DFT results

Hf2PtS3Se3 [Cm], sheet, 1 layer | HSE06+D3 | conduction band minimum below the vacuum level: 4.52 eV
Sb2Te5 [C2/m], sheet, 2 layers | LDA | theoretical lowest direct band-gap energy E_dir: 0.638 eV
Zr2Sc2N3 [C2/m, No. 12] | r²SCAN+SOC | electronic DOS in a window of about ±0.2 eV centered on the Fermi energy: 0.360 states/eV per atom
La2AsSe [P4/mmm, No. 123], neutral vacancy on the La sublattice (V_La) (next to 2 As and 4 Se), 32-atom cell | r2SCAN | electronic DOS in a window of about ±0.4 eV centered on the Fermi energy: 0.320 states/eV per atom
ZnMn4MgSe6 [Amm2, No. 38] | HSE06 | theoretical band-gap energy: 1.23 eV
Nb5Cr [Cmmm], (010) surface, 13.4 Å film | PBEsol | electronic DOS in a window of about ±0.2 eV centered on the Fermi energy: 1.193 states/eV per atom
TaTi2Si6 [C222, No. 21], neutral antisite Ta on the Ti sublattice (Ta_Ti), 36-atom cell, from the pure elements | r2SCAN | energy of formation: 0.05 eV
WCoGe2Si2 [P4/mmm] | HSE06 | electronic DOS in a window of about ±0.4 eV centered on the Fermi energy: 0.177 states/eV per atom | modulus of rigidity (Hill average): 117.3 GPa | polycrystalline Young's modulus (Hill): 293.1 GPa | elastic modulus C11: 356.0 GPa | elastic modulus C12: 118.8 GPa | elastic modulus C13: 100.7 GPa